{"compound": "BiSbTe3", "space_group": "P2/m", "system": "In substituting for Bi, atomically ordered alloy", "method": "r2SCAN+rVV10", "Bader charge of the In atom (defect charge 0) [e]": 0.87}
{"compound": "InF3(01-12)", "system": "top In atom (originally bonded to 6 F) carrying 3 SCH3 (the surface has 3 F fewer), 1.17 nm² cell", "method": "r2SCAN+rVV10", "remark": "a state may be metastable", "Bader charge of the In atom [e]": 1.80, "total Bader charge of the ligands [e]": -1.07, "outward displacement of the In atom [Å]": 0.36, "length of the In atom's shortest bond to the surface [Å]": 2.08, "number of the In atom's remaining bonds to the surface": 3}